Simulation summary

Within PBE, Ti2SiO6 (C2) (uniaxially strained by -1% along [001]) (remark: doubtful) is found to have a conduction-band effective mass of 1.79 m0.
Within r2SCAN, W2NbCrN4 (P3m1) is found to have a heat of formation of -0.56 eV atom⁻¹.
IrNiSi2 (Pmm2) (+2% biaxial strain in the (001) plane, other dimensions held) was studied in PBEsol, where its density of states within about 0.2 eV of the Fermi energy equals 0.297 states/eV per atom, its ⟨v_F⟩ equals 5.310 10⁵ m/s, its E_strain equals 13.73 meV per atom and its average in-plane stress (tensile positive) equals 8.615 GPa.
Within PBE0, copper(I) iodide (P4/nmm) (uniaxially strained by -2% along [110]) is found to have a calculated VBM–CBM gap of 3.45 eV. Measurements on unstrained CuI (γ, cubic, F-43m) find a band gap of 3.12 eV (direct, at low temperature).
Within TPSS, BaMo6S8 (R-3) is found to have a calculated VBM–CBM gap of 0.00 eV.
Within PBEsol, barium chloride (Pnma) is found to have a static dielectric constant κ of 10.4. In experiments on it, the static permittivity is 9.81 (298 K).
InAlS3 (Cm) (-3% strain along the [010] axis, no transverse cell relaxation) was studied in GW (G0W0@PBE), where its calculated VBM–CBM gap equals 1.60 eV.
HfMo2Nb2N5 (I4mm) was studied in PBE (remark: doubtful), where its density of states within about 0.2 eV of the Fermi energy equals 0.406 states/eV per atom.